We ran PBEsol on the band of the C-C stretch of CH3 bonded to C (mixed with the rock of CH3 bonded to C; the higher in wavenumber of 2 such; 2 modes per cell) at the reacting site after the step O-H* + O-Hf(NEtMe)3* → (O)2Hf(NEtMe)2* + HNEtMe (earlier: Hf(NEtMe)4 binds at O-H and loses NEtMe as HNEtMe) on amorphous SiO2 with 4.1 OH/nm² (lateral cell size 1.5 nm²) (remark: not checked against measurements; one small patch, and a learned potential made the glass; the product may have lower forms; rough, from few k-points) and found that its IR intensity per cell summed over both in-plane directions is 3.9 km/mol.
We ran r2SCAN+rVV10 on the band of the Si-H stretch of SiH bonded to three Si (4 modes per cell) beside the reacting site before the step BCl3(g) → BCl2* + Cl* (at two bonded surface atoms (bare Si and bare Si)) on H/Si(110) (H-capped everywhere but the reacting site) (lateral cell size 1.3 nm²) (remark: not checked against measurements) and found that its IR intensity per cell from the dynamic dipole normal to the surface is 38 km/mol.
When the band of the skeletal bend at Al bonded to four O (mixed with the Ga-O stretch of O bonded to Al, Ga and Zn; the higher in wavenumber of 2 such; one mode per cell) at the reacting site after the step O-AlMe(OiPr)* + H2O → O-Al(OH)(OiPr)* + CH4 (earlier: AlMe2(OiPr) monomer binds at O-H and loses Me as CH4) on amorphous InGaZnO4 with 6.9 OH/nm² (lateral cell size 1.2 nm²) is calculated with r2SCAN+rVV10 (remark: not checked against measurements; one small patch, and a learned potential made the glass; the product may have lower forms; less sure, as it couples to atoms that were held), the IR intensity per cell from the dynamic dipole normal to the surface is 36 km/mol.
When the band of the rock of NH2 bonded to Si (3 modes per cell) at the reacting site before the step N-H* + RuCp2 → N-Ru(C5H5)* + CpH on β-Si3N4(0001) functionalized with NH2 at 6.0/nm² and NH at 6.0/nm² (lateral cell size 1.5 nm²) is calculated with rev-vdW-DF2 (remark: not checked against measurements), the IR intensity per cell from the dynamic dipole normal to the surface is 3.6 km/mol.